First-principles data

| formula | symmetry | case | functional | lateral strain ε_lat normal to the plane containing the load axis and [2-1-10] at 1% longitudinal tensile strain [%] | lateral strain ε_lat normal to the plane containing the load axis and [2-1-10] at 2.5% longitudinal tensile strain [%] | lateral strain ε_lat normal to the plane containing the load axis and [2-1-10] at 5% longitudinal tensile strain [%] | lateral strain ε_lat normal to the plane containing the load axis and [2-1-10] at 7.5% longitudinal tensile strain [%] | lateral strain ε_lat normal to the plane containing the load axis and [2-1-10] at 8.8% longitudinal tensile strain [%] | lateral strain ε_lat normal to the plane containing the load axis and [2-1-10] at 10% longitudinal tensile strain [%] |
|---|---|---|---|---|---|---|---|---|---|
| Ru (ruthenium) | P63/mmc | ordered alloy with osmium at a site fraction x = 1/16 on the ruthenium sublattice, neutral Ru15Os cell of symmetry P-6m2, in tension along [0001], other stresses relaxed | r2SCAN meta-GGA | -0.2 | -0.5 | -1.0 | -1.3 | -1.5 | -1.7 |